formula; space group; functional; remark; electron effective mass [m_e]
α-LiFeO2-type lithium indate; -; MS2; -; 0.29
Na2AcYTe4; P2/m; MS0; doubtful; 0.48
Cd6S5Se; P31m; DFT (PBEsol); -; 0.11
CdSn2I6; C2/m; DFT-LDA; -; 0.44